formula & system & theory & remark & energy relative to the adsorbed state O* [eV] \\
\hline
interstitially dissolved O in the subsurface region of NiSi(010) terminated by Ni and Si & in the b < a < c setting, the most weakly bound of 3 O adatoms per cell (5.2 nm⁻²), in its most stable site 2.15 to 4.3 Å beneath the surface, the others remaining adsorbed & r2SCAN+rVV10 on rescaled rev-vdW-DF2 geometries & the same calculation in rev-vdW-DF2 missed its lab check on pure metals; metastable, as a structure with a displaced host atom lies lower & 3.29 \\